| Formula | System | Method | Remark | Result |
|---|---|---|---|---|
| missing Mo atom near the interface between an amorphous SiO2 overlayer and monolayer MoS2 | 3.1 Å into the monolayer MoS2 from interface 1, at a site bonded to 6 S, Fermi level at the VBM of monolayer MoS2, against bcc Mo | r2SCAN+rVV10 | one site in one model; includes a wider rearrangement of the stack; the carrier is trapped on other atoms nearby; not converged with the cell's size; not checked against measurements | formation energy (q = -3) 11.44 eV |
| interstitial O near the a-ZrO2/a-Al2O3 interface | 0.2 Å into the amorphous Al2O3 from interface 2, bonded to 1 Al + 1 O + 2 Zr at charge 0, bonded to 1 Al + 2 Zr at charge -2, Fermi level at the VBM of amorphous ZrO2, against O2 molecules | HISS | one site in one model; not converged with the cell's size; not checked against measurements | formation energy (q = -2) 5.91 eV |
| a Si vacancy near the interface of Si4O5N2 on Si(001) | 3.4 Å into the Si from interface 1, at a site bonded to 4 Si, Fermi level at the VBM of Si, against Si | r2SCAN | one site in one model; the defect moves or rebonds away from this site; not checked against measurements | formation energy (q = -3) 6.62 eV |
| Ir(CH2CHCH2)(CO) adsorbed on Ir(100) | - | r2SCAN+rVV10//rev-vdW-DF2 | the same calculation in rev-vdW-DF2 missed its lab check | reaction energy to form it from solid iridium and gaseous CH4, H2O and H2 2.89 eV |